Calculations on ZrNb3Al2C2 (P3m1, #156) with DFT-HSE06 yield a density of states within about 0.2 eV of the Fermi level of 0.325 states/eV per atom.
With r²SCAN+D3(BJ), we obtain for Nb8Tl (Fmmm, #69) (on the lattice of Nb8Al) a density of states within about 0.2 eV of the Fermi level of 0.822 states/eV per atom.
With N12, we obtain for PtAuNi2Si2 (P3m1) a density of states within about 0.2 eV of the Fermi level of 0.360 states/eV per atom.
With optB86b-vdW, we obtain for copper germanium telluride (Cu2GeTe3) (Imm2, #44) (-2.25% uniaxial strain along [001], other dimensions held) a density of states within about 0.2 eV of the Fermi level of 0.174 states/eV per atom.
With DFT-HSE06, we obtain for SrNi2Zn3 (P6/mmm, #191) a density of states within about 0.2 eV of the Fermi level of 0.383 states/eV per atom.
With DFT-PBEsol, we obtain for Nb2V3Al (R-3m, #166) a density of states within about 0.2 eV of the Fermi level of 1.020 states/eV per atom, a shear modulus (Hill average) of 70.91 GPa, a Young's modulus (Hill average) of 188.3 GPa, an elastic constant C11 of 265.0 GPa, an elastic constant C12 of 167.3 GPa and an elastic constant C13 of 111.3 GPa.
With DFT-r2SCAN, we obtain for BaCu2Bi2 (P4/nmm, #129) (remark: doubtful) a density of states within about 0.2 eV of the Fermi level of 0.358 states/eV per atom.
With DFT (LDA), we obtain for NiPd2In3 (P-3m1, #164) a density of states within about 0.2 eV of the Fermi level of 0.381 states/eV per atom.
Calculations on CaPdZnGa2 (I-4m2) with DFT-PBEsol yield a density of states within about 0.2 eV of the Fermi level of 0.460 states/eV per atom, a shear modulus (Hill average) of 22.10 GPa, a Young's modulus (Hill average) of 60.52 GPa, an elastic constant C11 of 99.28 GPa, an elastic constant C12 of 49.67 GPa and an elastic constant C13 of 75.25 GPa.
Calculations on CrIr3 (Pm-3m, #221) with DFT-PBEsol yield a density of states within about 0.2 eV of the Fermi level of 0.711 states/eV per atom, a mean Fermi velocity of 5.639 10⁵ m/s, a spin polarisation near the Fermi level of 40.57 % and a largest spin moment on one atom of 1.637 μB.
Calculations on antiperovskite Fe3PtN with r²SCAN+SOC yield a density of states within about 0.2 eV of the Fermi level of 0.669 states/eV per atom, a largest spin moment on one atom of 2.832 μB and a largest orbital moment on one atom, in size of 0.123 μB.
With DFT-HSE06, we obtain for BaIn2 (Imma) (+0.75% biaxial strain in the (001) plane) a density of states within about 0.2 eV of the Fermi level of 0.154 states/eV per atom, an energy relative to the unstrained cell of 0.759 meV/atom and a mean in-plane stress, positive in tension of 0.472 GPa.